Computed values

With r²SCAN, we obtain for an In atom (bonded to 5 O; 3.66 Å from the defect) at interstitial H (charge +1; as a hydroxyl; nearest metals Ga at 2.4 Å, Zn at 2.5 Å, Ga at 2.7 Å, Ga at 3.4 Å and Zn at 3.5 Å) in amorphous InGaZnO4 of low density (5.24 g/cm³) (remark: not checked against measurements; a learned potential made the glass; without the cell's charged background, about 0.2 eV higher per unit of positive charge; with the core hole its sign may differ) an In 1s XPS binding energy shift (initial-state approximation) referenced to the mean of all In sites in the defect-free film of 0.45 eV and an initial-state indium 1s core-electron binding energy minus that of the same atom without the defect of 0.14 eV.
Calculations on an In atom (bonded to 6 O; 2.73 Å from the defect) at interstitial H (charge +1; as a hydroxyl; nearest metals Zn at 2.4 Å, In at 2.5 Å, In at 2.6 Å, In at 2.7 Å and In at 2.7 Å) in a-InGaZnO (In:Ga:Zn = 4:1:1) with r²SCAN (remark: not checked against measurements; a learned potential made the glass; without the cell's charged background, about 0.2 eV higher per unit of positive charge; with the core hole its sign may differ) yield an In 1s XPS binding energy shift (initial-state approximation) referenced to the mean of all In sites in the defect-free film of -0.33 eV and an initial-state indium 1s core-electron binding energy minus that of the same atom without the defect of 0.05 eV.
With r²SCAN, we obtain for an In atom (bonded to 5 O; 3.98 Å from the defect) at an O vacancy (charge 0; the missing O was bonded to 1 Ga and 2 Zn; nearest metals Ga at 1.6 Å, Zn at 1.7 Å, Zn at 1.7 Å, Zn at 3.0 Å and Zn at 3.2 Å) in a-InGaZnO (In:Ga:Zn = 5:1:3) (remark: not checked against measurements; a learned potential made the glass; with the core hole its sign may differ) an In 1s XPS binding energy shift (initial-state approximation) referenced to the mean of all In sites in the defect-free film of 0.06 eV and an initial-state indium 1s core-electron binding energy minus that of the same atom without the defect of -0.03 eV.
Calculations on an In atom (bonded to 6 O; 3.09 Å from the defect) at interstitial H (charge -1; as H on metal; nearest metals In at 1.8 Å, In at 2.7 Å, In at 2.7 Å, In at 3.1 Å and In at 3.1 Å) in a-InGaZnO (In:Ga:Zn = 10:1:1) with r²SCAN (remark: not checked against measurements; a learned potential made the glass; usually not the lowest form at this charge; without the cell's charged background, about 0.2 eV higher per unit of positive charge; with the core hole its sign may differ) yield an In 1s XPS binding energy shift (initial-state approximation) referenced to the mean of all In sites in the defect-free film of 0.52 eV and an initial-state indium 1s core-electron binding energy minus that of the same atom without the defect of -0.01 eV.